crystal, space group, system, method, remark, result
TaRhZn2, P4mm, -, MS1, -, density of states N(E) averaged over approximately EF ± 0.4 eV 0.452 states/eV per atom
CaCdGe, P4/nmm, -, DFT (r2SCAN), -, density of states N(E) averaged over approximately EF ± 0.4 eV 0.188 states/eV per atom
Mg4Pd2Sn5, P2/m, "Ga-on-Sn substitution (site 2 of 3), 1 in every 15 substituted", DFT (PBEsol), -, density of states N(E) averaged over approximately EF ± 0.4 eV 0.384 states/eV per atom
TiRu2Pt2Al3, P4mm, "Au-on-Ru substitution (next to 4 Al, 1 Pt, 5 Ru and 4 Ti), 1 in every 8 substituted", AM05, -, density of states N(E) averaged over approximately EF ± 0.4 eV 0.435 states/eV per atom
MgTi4InC2, P-6m2, "neutral Ti-on-In antisite defect, 32 atoms/cell", WC, -, density of states N(E) averaged over approximately EF ± 0.4 eV 0.751 states/eV per atom
Mg4YCu, Cmmm, "Ca-on-Mg substitution (site 6 of 6), 1 in every 32 substituted", DFT (r2SCAN), -, density of states N(E) averaged over approximately EF ± 0.4 eV 0.503 states/eV per atom
TaNiAgAl, F-43m, -, DFT (PBEsol), -, density of states N(E) averaged over approximately EF ± 0.4 eV 0.525 states/eV per atom
Mg2Fe3P, R-3m, "Ru-on-Fe substitution, 1 in every 12 substituted", DFT (PBEsol), not the ground state, density of states N(E) averaged over approximately EF ± 0.4 eV 0.763 states/eV per atom; spin polarisation near the Fermi level -32.46 %; cell spin magnetic moment 17.88 Bohr magnetons; maximum local spin moment 1.704 Bohr magnetons
ordered Hf0.5Ti0.5Ag, P4mm, -, DFT (r2SCAN), -, density of states N(E) averaged over approximately EF ± 0.4 eV 0.536 states/eV per atom
ScNi6Ge4, P-6m2, -, r²SCAN+SOC, -, density of states N(E) averaged over approximately EF ± 0.4 eV 0.489 states/eV per atom
MoPt2Ge3, Pmc2_1, -, DFT (r2SCAN), -, density of states N(E) averaged over approximately EF ± 0.4 eV 0.238 states/eV per atom
Ta2W2Mo3P7, P3m1, "neutral Ta self-interstitial, 56 atoms/cell", DFT (PBEsol), -, density of states N(E) averaged over approximately EF ± 0.4 eV 0.399 states/eV per atom
Pd2Co3NiSn8, P1, -, DFT (r2SCAN), -, density of states N(E) averaged over approximately EF ± 0.4 eV 0.564 states/eV per atom; enthalpy of mixing ΔH_mix from the C2/m end members PdNi2Sn4 and PdCo2Sn4 -1.860 meV per atom
TaPtCu4, F-43m, "Ni-on-Cu substitution, x_Ni = 25%", PBEsol+SOC, "doubtful: the average over energy may be far from the value at the Fermi level itself, and can even change the other way", density of states N(E) averaged over approximately EF ± 0.4 eV 0.504 states/eV per atom
θ-Al2Cu, -, "Li-on-Al substitution, x_Li = 25%", hybrid DFT (HSE06), -, density of states N(E) averaged over approximately EF ± 0.4 eV 0.247 states/eV per atom
Sc2Pd2Ag, P4/mbm, "Ni substituting for Pd, 1 in 12", hybrid DFT (HSE06), -, density of states N(E) averaged over approximately EF ± 0.4 eV 0.544 states/eV per atom
Ba2In3Ga4Sn, C222, "Zn-on-Ga substitution (site 2 of 3), 1 in every 12 substituted", r²SCAN+D3(BJ)-ATM, -, density of states N(E) averaged over approximately EF ± 0.4 eV 0.289 states/eV per atom
Y3PdIn2Al3, P31m, -, vdW-DF3-opt2, -, density of states N(E) averaged over approximately EF ± 0.4 eV 0.347 states/eV per atom
Mg2Ni3B, R-3m, -, HISS, -, density of states N(E) averaged over approximately EF ± 0.4 eV 0.290 states/eV per atom
Pt, -, -, DFT (r2SCAN), -, density of states N(E) averaged over approximately EF ± 0.4 eV 1.483 states/eV per atom
Heusler MnCo2Si, Fm-3m, "Au-on-Si substitution, 1 in every 8 substituted", DFT (r2SCAN), -, density of states N(E) averaged over approximately EF ± 0.4 eV 0.410 states/eV per atom; spin polarisation near the Fermi level 28.74 %; cell spin magnetic moment 42.11 Bohr magnetons; maximum local spin moment 3.300 Bohr magnetons
Pt13Ag3, P-6m2, -, DFT (r2SCAN), -, density of states N(E) averaged over approximately EF ± 0.4 eV 1.026 states/eV per atom
SrMg6Zn4, P-6m2, -, optB88-vdW, -, density of states N(E) averaged over approximately EF ± 0.4 eV 0.375 states/eV per atom
HfTiCu, P4/mmm, "Zr-on-Hf substitution, 1 in every 8 substituted", SG4, -, density of states N(E) averaged over approximately EF ± 0.4 eV 0.727 states/eV per atom
Ti5CuAl4, P4/mmm, -, DFT (LDA), -, density of states N(E) averaged over approximately EF ± 0.4 eV 0.902 states/eV per atom
Mg14InSn, P4/mmm, -, AM05, -, density of states N(E) averaged over approximately EF ± 0.4 eV 0.416 states/eV per atom
Zr5S8, R-3m, "Cl-on-S substitution (4-fold site), 1 in every 32 substituted", hybrid DFT (HSE06), "doubtful: the cells may differ in a second way, such as a distortion that only some of them made, so their differences needn't come from the stated change", density of states N(E) averaged over approximately EF ± 0.4 eV 0.192 states/eV per atom
Ta2CrRu, Fm-3m, -, LDA (VWN), -, density of states N(E) averaged over approximately EF ± 0.4 eV 0.453 states/eV per atom
Cu8In3Sn, P3m1, "neutral In vacancy (next to 12 Cu and 4 In), 36 atoms/cell", DFT (LDA), -, density of states N(E) averaged over approximately EF ± 0.4 eV 0.292 states/eV per atom
Y4Si3, I-43d, -, vdW-DF, "doubtful: the average over energy may be far from the value at the Fermi level itself, and can even change the other way", density of states N(E) averaged over approximately EF ± 0.4 eV 0.437 states/eV per atom
TiNb12Al3, Pmmm, "neutral Al-on-Nb antisite defect (site 4 of 5), 32 atoms/cell", DFT (r2SCAN), -, density of states N(E) averaged over approximately EF ± 0.4 eV 0.970 states/eV per atom
Ba2IrPt3Ge4, P-4m2, -, r²SCAN+SOC, -, density of states N(E) averaged over approximately EF ± 0.4 eV 0.514 states/eV per atom